Computed values

A Ga atom (bonded to 4 O at 1.82 to 1.87 Å) in low-density non-crystalline InGaZnO4 (mass density 4.75 g/cm³) (defect-free, quenched sample 2) was studied in LAK on r²SCAN geometries (remark: such values missed their lab check; a learned potential made the glass), where its NQCC C_Q for Ga-71 equals 23.4 MHz.